compound & system & theory & remark & reaction barrier referenced to the separately adsorbed reactants [eV] \\
\hline
the reaction CHCCHCCCH* + O* → CHCCCHCC* + OH* on Ru(10-11) & - & r²SCAN+rVV10//rev-vdW-DF2 & the same calculation in rev-vdW-DF2 missed its lab check & 1.67 \\
the reaction H2* + O* → OH* + H* on Mo(110) precovered with 10.7 O per nm² & 1.12 nm² cell & r²SCAN+rVV10//rev-vdW-DF2 & the same calculation in rev-vdW-DF2 missed its lab check on clean surfaces' barriers; the layer has a lower arrangement that the search missed; the layer rearranges into a higher form than its reference, and a lower one may exist & 1.43 \\